Calculated properties

1. Sn$_7$C in P$\bar{4}$3m, #215: DFT (PBEsol) calculated band gap 0.00 eV